According to one-shot HSE06 on r²SCAN+rVV10 orbitals and geometries, an m-HfO₂ (001) slab in vacuum (P21/c, 6 cation layers) (with 2 H2O taken up on each face per 26 Å² cell) (remark: not checked against measurements; sensitive to the arrangement of H; the k-mesh can miss a band edge) has an ionisation potential averaged over the two faces of 7.08 eV, a mean electron affinity of the two faces of 1.23 eV and a calculated band-gap energy (counting any surface states) of 5.86 eV.
According to one-shot HSE06 on r²SCAN+rVV10 orbitals and geometries, a free-standing (111) film of 5 cation layers cut from non-polar orthorhombic (Pbcn) Hf0.5Zr0.5O2 (indexed on a 4.9 × 5.7 × 5.2 Å cell, Hf and Zr in alternate planes, with 4 H2O taken up on each face per 48 Å² cell) (remark: this method missed its lab check; some molecules are loosely bound and turn easily; sensitive to the arrangement of H; the k-mesh can miss a band edge) has a bulk-based ionization potential (IP) of the surface with higher E_vac of 8.14 eV and a bulk-based ionization potential (IP) of the surface with lower E_vac of 7.39 eV.
At the r²SCAN+rVV10 level, an m-ZrO₂ (011) slab in vacuum (P21/c, 8 cation layers) (with 1 × (O added as a peroxide) on each face per 38 Å² cell) (remark: the same calculation in HSE06 missed its lab check; the k-mesh can miss a band edge) shows an E_vac − E_VBM(bulk) averaged over both surfaces of 7.25 eV.